First-principles data

[RPBE] substitutionally Zn-doped Σ5 (210)[001] symmetric tilt GB in fcc Cu, coverage of 1 Zn per 0.14 nm² of grain boundary, strained in tension perpendicular to the boundary at 0 K without Poisson contraction, 30-site bicrystal supercell with a smallest lateral dimension of 3.6 Å and boundaries separated by 12 Å (remark: not checked against measurements; usually a few % past an instability): theoretical strength σth (maximum normal stress in tension) = 13.5 GPa
[r2SCAN meta-GGA] W (space group Im-3m), ordered alloy with Ni substituting for 1 of 16 W atoms, W15Ni cell in Pm-3m, no net charge, uniaxial-stress tension in [100], other stress components zero (remark: not checked against measurements; earlier instabilities weren't tested): theoretical tensile strength, taken at the first true-stress peak = 26.2 GPa, engineering tensile strain at peak stress = 13.5 %, ideal tensile strength change (σ_alloy − σ_host)/σ_host = -18.8 %